DFT results

| formula | symmetry | case | theory | remark | result |
|---|---|---|---|---|---|
| CH2C(CH2)OH* → CH2C(CH)OH* + H* on Ir(111) | - | - | optB88-vdW//rev-vdW-DF2 | the same calculation in rev-vdW-DF2 missed its lab check | activation energy from the adsorbed reactant 0.72 eV |
| aqueous [Co(C2H2N3)(H2O)5]⁺ | - | octahedral, quartet, ligand bound by 1 ring N; ligand, in any protonation state: 1,2,4-triazole | ωB97M-V/SMD//B3LYP-D4 with no outer waters | - | highest occupied orbital eigenvalue ε_H -9.431 eV; LUMO eigenvalue (state may have diffuse character) 0.488 eV; implicit solvation energy -368.5 kJ mol⁻¹; dipole moment (origin at the center of mass) 15.53 D |
| indium monophosphide | F-43m | interstitial hydrogen at an intrinsic stacking fault on the (111) plane, q = +1, with respect to the lowest-energy bulk site on the polar fault's low-energy side | HSE06 on r2SCAN geometries (VASP) | not checked against measurements; uncertain by about 0.005 eV from the potential step across the fault | site energy E_site for a position adjacent to 1 P and offset 1.9 Å from the middle of the fault toward the cation-polar face -0.047 eV |
| a free-standing (110) film of 13 cation layers cut from anatase (I41/amd) TiO2 | - | bare | r2SCAN+rVV10 | not checked against measurements | mean cation–O bond length for 2-coordinate O at the surface 1.85 Å; average Bader charge of 2-fold coordinated surface O -1.08 e; mean cation–O bond length for 3-coordinate O at the surface 1.95 Å; average Bader charge of 3-fold coordinated surface O -1.17 e |
| CF4 adsorbed on the Rh (211) facet | - | - | RPBE//rev-vdW-DF2 | the same calculation in rev-vdW-DF2 missed its lab check | adsorption energy ΔE_ads (exothermic negative) 0.09 eV; E_f [HF(g)/CH4(g)/H2(g) reference] 3.06 eV |
| dissociation of adsorbed CoI into adsorbed Co and adsorbed I on Al/Co-terminated CoAl(110) | - | - | harmonic transition-state theory on RPBE//rev-vdW-DF2 | the program warned about an electronic state; no saddle, as the path falls straight to the products | log10 of the forward rate constant in s⁻¹ at 200 °C 11.8; log10 of the forward rate constant in s⁻¹ at 300 °C 11.8; log10 of the forward rate constant in s⁻¹ at 400 °C 11.9 |
| α-PbO2-type TiO2 with 1 Mg for Ti and 2 Ta for Ti in 8 formula units | - | lowest arrangement found, stress-free | HSE06 on r2SCAN+rVV10 geometries | the same calculation in r2SCAN+rVV10 missed its lab check; these methods wrongly put other TiO2 phases below rutile; the α-PbO2-type cell's phonons weren't tested | energy relative to rutile -5.1 meV per formula unit |
| gas-phase reaction W(NtBu)2(OtBu)2 → W(NtBu)2(OH)(OtBu) + Me2C=CH2 | - | - | transition-state theory on ωB97M(2)//ωB97M-V | not checked against measurements | log10 of the high-pressure-limit rate constant in s⁻¹ at 200 °C -10.9; log10 of the high-pressure-limit rate constant in s⁻¹ at 300 °C -6.5; log10 of the high-pressure-limit rate constant in s⁻¹ at 400 °C -3.4 |
| low-cristobalite SiO2 (101) facet terminated by single silanols at 4.9/nm² | - | O atom (in Cl3H2HfO3Zr; bonded to H and Zr; accepting an H bond from O) of the adsorbed product of the step Zr-O-H* + HfCl4 → Zr-O-HfCl3* + HCl (earlier: ZrCl4 binds at O-H and loses Cl as HCl, then H2O replaces the grafted group's Cl with OH, releasing HCl (three times)), coverage = 0.61/nm2 | HSE06 ΔSCF on r2SCAN+rVV10 geometries | its lab check passed, but had no case like this; the product may have lower forms | O 1s BE (vs. E_vac of the adsorbate-free surface, one-point calibration to experiment) 538.09 eV; ΔE_B(O 1s) relative to the substrate line 0.14 eV |
| Mo/N-terminated β-Mo2N(001) with adsorbed MoOCl | - | - | detailed balance with unit sticking on RPBE//rev-vdW-DF2 | the same calculation in rev-vdW-DF2 missed its lab check on binding energies | log10 k_des(200 °C) in s⁻¹ -27.4; log10 k_des(300 °C) in s⁻¹ -19.3; log10 k_des(400 °C) in s⁻¹ -13.7 |
| amorphous In-Ga-O with In:Ga = 1:1 | - | O atom (bonded to 2 In and 1 Ga; 3.38 Å from the defect) at an O vacancy holding one H (charge -1; as H on metal; the missing O was bonded to 2 In and 1 Ga; nearest metals In at 1.8 Å, In at 2.1 Å, Ga at 2.1 Å, In at 3.7 Å and Ga at 3.7 Å) | DFT (r2SCAN) | not checked against measurements; a learned potential made the glass; metals trap two of the electrons, and in HSE06 such forms are almost never as stable as charge +1; without the cell's charged background, about 0.2 eV higher per unit of positive charge; with the core hole its sign may differ | O 1s binding energy shift without final-state effects, relative to the O average in the defect-free film 0.17 eV; initial-state O 1s core-level binding energy shift relative to the same atom in the defect-free structure 0.06 eV |
| alpha-gallium mononitride | - | Co_i center, M_tot = 3 μ_B at q = +2, M_tot = 2 μ_B at q = +1 | DD-r2SCAN | - | mass-weighted lattice relaxation ΔQ between the +2 and +1 charge states 1.50 amu^½ Å; maximum displacement of any atom between the q = +2 and q = +1 geometries 0.06 Å |
| one aluminum atom on an unsupported hexagonal BN monolayer with a 21.8° tilt boundary of five- and seven-membered rings, with B-B bonds | - | - | rev-vdW-DF2 on r2SCAN+rVV10 geometries | the same calculation in r2SCAN+rVV10 missed its lab check | binding energy at the most stable site, relative to the free atom (positive = bound) 1.17 eV; transition-state energy for penetration relative to the free atom 2.08 eV; ΔE at the most stable site, relative to an adatom on the defect-free sheet -0.85 eV; energy of the penetration transition state referenced to the adatom on the pristine sheet 2.40 eV |
| neon–hafnium neutral-atom pair in isolation | - | lowest electronic state found, head-on collision, vs. center-of-mass energy | scalar-relativistic Hartree-Fock | not checked against measurements | classical turning point at 1000 eV 0.507 Å; classical turning point at 3000 eV 0.3475 Å |
| cubic yttrium sesquioxide | - | Zn_Y center, charge -1, on the Y site with 6 O at 2.28 Å, atom: Y with 6 O at 2.23 to 2.34 Å, 3.4 Å from the defect | r2SCAN ΔSCF | such values missed their lab check, which had only other elements | Y 3d core-level shift relative to the same site in the perfect crystal -0.37 eV; ΔE_B(Y 3d) relative to the perfect-crystal Y site average -0.39 eV; initial-state term of ΔE_B(Y 3d) (defective minus perfect crystal, same site) -0.35 eV; final-state relaxation contribution to the Y 3d BE shift from the perfect-lattice value at the same site -0.02 eV |
| reaction CF2Cl(g) + e⁻ → CF2⁻(g) + Cl(g) | - | - | CCSD(T)//ωB97X-D3(BJ) | not checked against measurements | thermochemical onset at 0 K 1.84 eV |
| titanium-doped ZrO2 in the polar Pca2_1 phase, Ti on 12.5% of cation sites | - | biaxially strained (-2%) (001) film, one Zr28Ti4O64 special quasi-random supercell, monodomain state, direction 1 the long axis and direction 3 the polar axis, with P measured from fluorite | DFT-PBEsol | not checked against measurements | elastic stiffness C11 412 GPa; elastic stiffness C22 372 GPa; elastic stiffness C33 384 GPa; elastic stiffness C23 140 GPa; elastic stiffness C13 124 GPa; elastic stiffness C12 180 GPa |
| model 2 of the SiO2/Si(001) interface | - | regular Si-Si bond with added Cl (charge -1; 1.1 Å into the Si from the interface; nearest its centre are Si at 0.6 Å, O at 1.0 Å and O at 1.7 Å) in a stack | PBEsol on HSE06 geometries | atoms' shifts narrowly missed their lab check; one small model of the interface; the passivant doesn't stay bonded at the defect | defect-induced initial-state Si 2p CLS of a single atom at 0.6 Å from the centre of the defect -0.38 eV; defect-induced initial-state O 1s CLS of a single atom at 1.0 Å from the centre of the defect -0.55 eV; defect-induced initial-state O 1s CLS of a single atom at 1.7 Å from the centre of the defect -0.37 eV; defect-induced initial-state Si 2p CLS of a single atom at 2.6 Å from the centre of the defect -0.31 eV; defect-induced initial-state Si 2p CLS of a single atom at 2.7 Å from the centre of the defect -0.24 eV; defect-induced initial-state Si 2p CLS of a single atom at 2.8 Å from the centre of the defect -0.36 eV |
| solid-state GeBr4 | - | molecular crystal, space group Pa-3, 8 formula units per primitive cell | r2SCAN-D4//rev-vdW-DF2 | the same calculation in rev-vdW-DF2 missed its lab check on differences between like compounds; melting and decomposition are ignored | log10 of the vapor pressure in Pa at -50 °C 1.7; log10 of the vapor pressure in Pa at 0 °C 3.8; log10 of the vapor pressure in Pa at 25 °C 4.6; log10 of the vapor pressure in Pa at 50 °C 5.3; solid–vapour equilibrium temperature at 1 Torr 232 K |
| M-phase (P21/c) ZrO2 (100) film with 6 layers of metal ions and vacuum on both sides | - | 2 HF adsorbed on each surface per 28 Å² cell | r2SCAN+rVV10 | not checked against measurements | ⟨q_Bader⟩ of cations in cation layer 1 (surface layer = 1, average of both faces) 2.72 e; ⟨q_Bader⟩ of cations in cation layer 2 (surface layer = 1, average of both faces) 2.68 e; ⟨q_Bader⟩ of cations in cation layer 3 (surface layer = 1, average of both faces) 2.67 e |
| gas-phase reaction Ta(NtBu)I3 → Ta(NtBu)I2 + I | - | - | a collision-limit estimate on r2SCAN-D4//PBE0-D3(BJ) | not checked against measurements | upper-limit estimate of log10(k_∞ / s⁻¹) at T = 200 °C -18.4; upper-limit estimate of log10(k_∞ / s⁻¹) at T = 300 °C -12.0; upper-limit estimate of log10(k_∞ / s⁻¹) at T = 400 °C -7.6 |
| elemental silicon | Fd-3m | La_i at the 30° Shockley partial, Burgers vector 1/6⟨112⟩, line along ⟨110⟩, glide plane (111), core structure: glide set, with its core atoms paired along the line, one defect per 15.4 Å of line | dielectric-dependent r2SCAN hybrid on r2SCAN geometries | the same calculation in r2SCAN missed its lab check | defect–dislocation interaction energy at defect charge q = +1, with attraction counted as positive 3.65 eV |
| Ge-Si bond breaking by F⁻(aq) in SiGe modeled as a Ge(SiH3)(OH)2-SiH3 cluster | - | plus 3 explicit H2O, etchant conc. 1 M, proceeding associatively | ωB97M-V/C-PCM//B3LYP-D4 | this method missed its lab check | G_rel of the reactant complex (RC) at 25 °C, with the infinitely separated reactants set to zero 18.7 kJ mol⁻¹; first transition-state free energy referenced to the reactants at infinite separation (germanium–fluorine bond formation, 25 °C) 39.6 kJ mol⁻¹; Gibbs energy change from the separated reactants to the first intermediate (adduct) at 25 °C 27.3 kJ mol⁻¹; free energy of the second transition state (Ge–Si bond breaking) relative to the isolated reactants at 25 °C 112.1 kJ mol⁻¹; G(INT2) − G(separated reactants) at 25 °C (bond broken, new group on the center) 104.9 kJ mol⁻¹; G_rel of the 3rd TS (H transfer, T = 25 °C, zero at separated reactants) 113.2 kJ mol⁻¹ |
| an O vacancy near the interface of monoclinic HfO2(001) on amorphous SiO2 | - | 1.7 Å into the monoclinic HfO2 from interface 2, at a site bonded to 3 Hf | HISS | one site in one model; shallow levels aren't counted | favored charge state at E_F = E_V of monoclinic HfO2 2 e; q_stable (E_F at CBM of m-HfO2) -2 e |